{"compound": "amorphous Si3N4 with 4.3 NH2 and 4.3 NH per nm²", "system": "reaction Ru(chd)(CO)3 → Ru(chd)(CO)2* + CO (Ru(chd)(CO)3 = tricarbonyl(1,3-cyclohexadiene)ruthenium) at a full inhibitor layer of butanal (bound by butanal → C4H8O*; 0.9 per nm²), 1.16 nm² cell", "method": "optB88-vdW//r2SCAN+rVV10", "remark": "not checked against measurements; an unconfirmed saddle; its edge-sharing tetrahedra may be unusually reactive; one patch of a glass that a learned potential made; the slab has a lower form", "transition-state energy (relative to the separated reactants) [eV]": 0.51, "activation barrier (from the adsorbed state) [eV]": 1.51, "shift of the transition-state energy by the inhibitor (inhibited less uninhibited surface, each at its best site) [eV]": -0.12}
{"compound": "clean tungsten (110) surface", "system": "reaction HfI4 → HfI3* + I* at a full inhibitor layer of (dimethylamino)trimethylsilane (bound by SiMe3(NMe2) → SiC5H14N* + ½ H2; 2.0 per nm²), cell footprint 1.48 nm²", "method": "optB88-vdW//r2SCAN+rVV10", "remark": "not checked against measurements; the inhibitors move aside, over an unknown barrier; the top may be a constrained point on the way into the layer", "transition-state energy (relative to the separated reactants) [eV]": -0.49, "shift of the transition-state energy by the inhibitor (inhibited less uninhibited surface, each at its best site) [eV]": 3.98}
{"compound": "amorphous SiO2 film surface with an areal OH density of 4.1/nm²", "system": "reaction O-H* + Hf(NMe2)4 → O-Hf(NMe2)3* + HNMe2 (Hf(NMe2)4 = tetrakis(dimethylamido)hafnium) at a full inhibitor layer of trimethoxy(propyl)silane (bound by Si(nPr)(OMe)3 + H* → SiC5H13O2* + CH4O; 2.8 per nm²), cell footprint 1.45 nm²", "method": "rev-vdW-DF2//r2SCAN+rVV10", "remark": "not checked against measurements; from a constrained structure, not a true saddle; one patch of a glass that a learned potential made; the slab has a lower form", "transition-state energy (relative to the separated reactants) [eV]": 2.05, "activation barrier (from the adsorbed state) [eV]": 2.68}
{"compound": "clean molybdenum (110) surface", "system": "reaction Mo(cht)(CO)3 → Mo(cht)(CO)2* + CO* (Mo(cht)(CO)3 = tricarbonyl(cycloheptatriene)molybdenum) at a full inhibitor layer of bis(dimethylamino)dimethylsilane (bound by SiMe2(NMe2)2 → SiC6H17N2* + ½ H2; 2.0 per nm²), cell footprint 1.54 nm²", "method": "optB88-vdW//r2SCAN+rVV10", "remark": "not checked against measurements; the inhibitors move aside, over an unknown barrier; the top may be a constrained point on the way into the layer", "transition-state energy (relative to the separated reactants) [eV]": 0.23, "shift of the transition-state energy by the inhibitor (inhibited less uninhibited surface, each at its best site) [eV]": 4.87}
{"compound": "amorphous HfO2 film surface with an areal OH density of 6.7/nm²", "system": "reaction O-H* + AlMe2(OiPr) → O-AlMe(OiPr)* + CH4 (AlMe2(OiPr) = isopropoxodimethylaluminium), cell footprint 1.19 nm²", "method": "rev-vdW-DF2//r2SCAN+rVV10", "remark": "r2SCAN+rVV10 missed its lab check on barriers; one patch of a glass that a learned potential made", "transition-state energy (relative to the separated reactants) [eV]": -1.44}
{"compound": "amorphous Al2O3 film surface with an areal OH density of 7.2/nm²", "system": "reaction MoCl5 → MoCl4* + Cl* at a full inhibitor layer of pivalic acid (bound by tBuCOOH + OH* → C5H9O2* + H2O; 3.6 per nm²), less one molecule per cell,, cell footprint 1.11 nm²", "method": "r2SCAN+rVV10", "remark": "not checked against measurements; from a constrained structure, not a true saddle; one patch of a glass that a learned potential made; the constraint may raise the top; the slab has a lower form", "transition-state energy (relative to the separated reactants) [eV]": -0.17, "activation barrier (from the adsorbed state) [eV]": 0.61, "shift of the transition-state energy by the inhibitor (inhibited less uninhibited surface, each at its best site) [eV]": 1.59}
{"compound": "bare Ru(0001)", "system": "reaction Ru(EtCp)(dmpd) → C14H19Ru* + H* (by C-H scission; Ru(EtCp)(dmpd) = (2,4-dimethylpentadienyl)(ethylcyclopentadienyl)ruthenium) at a full inhibitor layer of trimethoxy(propyl)silane (bound by Si(nPr)(OMe)3 → SiC6H15O3* + ½ H2; 1.9 per nm²), less one molecule per cell,, 1.57 nm² cell", "method": "r2SCAN+rVV10", "remark": "not checked against measurements", "transition-state energy (relative to the separated reactants) [eV]": -1.03, "activation barrier (from the adsorbed state) [eV]": 0.22, "shift of the transition-state energy by the inhibitor (inhibited less uninhibited surface, each at its best site) [eV]": 0.62, "reaction energy (from the separated reactants to the adsorbed products) [eV]": -1.75}